DFT results

We ran HSE06 on Be2GeO4 (Pnnm) and found that its theoretical minimum direct band gap is 5.95 eV.

We ran r²SCAN on Sn<sub>2</sub>Sb<sub>2</sub>Te<sub>2</sub>Se<sub>3</sub> (P-3m1, No. 164) and found that its magnetic moment is 0.00 Bohr magnetons per atom.

We ran anisotropic Eliashberg theory in PBEsol on Ti2Nb2V3Zn5 (P-6m2) and found that its anisotropic Eliashberg T<sub>c</sub> is 0.9 K.

We ran r²SCAN on sodium azide (NaN<sub>3</sub>) (Pnnm, No. 58) and found that its shear elastic modulus is 13 GPa and its E-modulus is 33 GPa.

When Li<sub>2</sub>Cu<sub>5</sub>S<sub>5</sub> (R3m, No. 160) is calculated with r²SCAN, the width of the transparency window above the lowest plasmon is 0.16 eV, the energy width of the hyperbolic regime is 0.00 eV, the CIE 1976 a,b chroma is 26, the perceptual lightness L* is 37, the CIELAB red–green component is 26 and the b* is -4.

When La<sub>2</sub>NiIrB<sub>2</sub> (P2<sub>1</sub>, No. 4) is calculated with PBEsol, the bulk modulus B is 109 GPa.

We ran HSE06 on pyrite-type magnesium ditelluride (Pa-3, No. 205) and found that its theoretical minimum direct band gap is 1.91 eV, its crystal density is 5.28 g/cm3 and its energy relative to competing phases is -21 meV/atom.

When W2SiSe4S2 (P-3m1) is calculated with HSE06, the theoretical minimum direct band gap is 1.71 eV.

We ran r²SCAN+rVV10 on vanadium monocarbide (VC) (P6<sub>3</sub>/mmc, No. 194) and found that its E<sub>p</sub>,mid/E<sub>p</sub>,max of the three principal plasma energies is 1, its integrated solar absorptance A<sub>sol</sub> of an optically flat surface is 42 %, its luminous transmittance in daylight (10 nm film) is 21 %, its −ε′/ε″ (633 nm) is 0.00, its reflectivity R(λ = 633 nm) is 55 % and its reflectance difference between polarizations at 633 nm is 12 points.

We ran r²SCAN on Mg<sub>6</sub>MnS<sub>8</sub> (Fm-3m, No. 225) and found that its crystal density is 2.76 g/cm3, its energy relative to competing phases is 14 meV/atom and its cohesive energy (E<sub>coh</sub>) is 3.96 eV per atom.

We ran phonons alone in r²SCAN, at 300 K on Sc<sub>2</sub>TcCu (Pmma, No. 51) and found that its r2SCAN electron mean free path at room temperature, including any spin-orbit correction is 4.2 nm and its ρ<sub>ph</sub>(300 K) from r2SCAN with any SOC correction is 35.87 μΩ·cm.

We ran r²SCAN+rVV10 on Bi17As2 (C2/m) and found that its magnetic moment is 0.00 Bohr magnetons per atom.

We ran r²SCAN on yttrium nickel borocarbide (YNi<sub>2</sub>B<sub>2</sub>C) (I4/mmm, No. 139) and found that its heat of formation is -0.56 eV per atom.

When Sc<sub>2</sub>MoTc<sub>3</sub> (P6<sub>3</sub>/mmc, No. 194) is calculated with anisotropic Eliashberg theory in r²SCAN, the Tc within anisotropic Migdal-Eliashberg theory at the r2SCAN level is 5.4 K.

When Sr2Te5Cl2 (P21/c) is calculated with rev-vdW-DF2, the heat of formation is -1.18 eV per atom.

We ran r²SCAN on SmTm9Bi2Pt2Sn7Ge2SiO42 (C2/m) and found that its bulk modulus B is 200 GPa.

When NaCa<sub>2</sub>Y<sub>2</sub>AsS<sub>4</sub> (C2/m, No. 12) is calculated with r²SCAN+rVV10, the heat of formation is -2.17 eV per atom.

When Nb<sub>5</sub>Ni<sub>4</sub>P<sub>4</sub> (I4/m, No. 87) is calculated with r²SCAN+rVV10, the ħω_p (max) is 2.60 eV and the ω<sub>p</sub>,max/ω<sub>p</sub>,mid is 1.1.

When TlYNi<sub>2</sub>O<sub>7</sub> (Imma, No. 74) is calculated with r²SCAN+U, the bulk modulus B is 206 GPa.

When the (321) surface of ScHf2ZrOs4 (I4/mmm) is calculated with r²SCAN, the surface formation energy is 2.98 J m⁻².

We ran r²SCAN on orthorhombic lanthanum rhodium oxide and found that its crystal density is 7.68 g/cm3 and its cohesive energy (E<sub>coh</sub>) is 5.96 eV per atom. Experiment gives it a density of 7.866 g/cm³ (perovskite, from unit-cell volume).

When ReO3-type CaHfF<sub>6</sub> is calculated with r²SCAN, the theoretical bandgap is 8.26 eV.

When Cs2K2O (Cmcm) (wavelength: 633, thickness: 10) is calculated with r²SCAN, the reflectance difference between polarizations at 633 nm is 4 points, the mean absorption cross section per unit volume of a small sphere in water at wavelengths from 400 to 700 nm is 26.7 μm² per μm³, the mean absorption cross section per unit volume of a small sphere in water at wavelengths from 700 to 1350 nm is 27.7 μm² per μm³ and the mean interband contribution to Im ε between 800 and 2500 nm is 8.2.

When LiCu3Re6Te3S8 (R-3c) is calculated with r²SCAN, the heat of formation is -0.49 eV per atom.

We ran r²SCAN on the (012) face of NiPt<sub>3</sub>Si<sub>4</sub> (P2<sub>1</sub>/m, No. 11) (ISPIN = 1) and found that its surface formation energy is 1.30 J m⁻².

We ran r²SCAN on the (211) face of K<sub>4</sub>ZnGa<sub>12</sub>P<sub>10</sub> (I-43m, No. 217) (remark: may be polar) and found that its surface formation energy is 0.82 J m⁻².

We ran r²SCAN on the (112) face of MgCdI<sub>4</sub> (I-4, No. 82) and found that its surface formation energy is 0.14 J m⁻².

We ran r²SCAN on Cr<sub>2</sub>BeSiB<sub>2</sub> (Amm2, No. 38) and found that its V/N is 8.7 Å^3/atom.

We ran phonons alone in PBEsol, at 300 K, with spin-orbit coupling on NbVTc<sub>2</sub> (Fm-3m, No. 225) and found that its phonon-limited electrical resistivity at room temperature including spin-orbit coupling is 9.49 μΩ·cm and its electron mean free path λ at room temperature (with SOC) is 20.8 nm.

We ran r²SCAN on AcZrNbO6 (P-31c) and found that its static dielectric constant is 24.6.

We ran r²SCAN+rVV10 on Li2Sc2O (Fd-3m) (remark: the magnetic order is undecided) and found that its site magnetic moment (max.) is 0.23 μ_B, its J<sub>s</sub> is 0.16 T and its Fermi-level spin polarization magnitude is 18 %.

When K3BaHf2W2O12 (P-4m2) is calculated with r²SCAN, the magnetic moment is 0.00 Bohr magnetons per atom.